DFT results

V_O with added Cl near the a-La2O3/a-SiO2 interface, 0.5 Å into the amorphous La2O3 from interface 1; DFT-r2SCAN (remark: one site in one model; includes a wider rearrangement of the stack; its depth differs with its charge; the same calculation in HSE06 missed its lab check); +1/-1 trap level above the valence band edge of amorphous La2O3 2.43 eV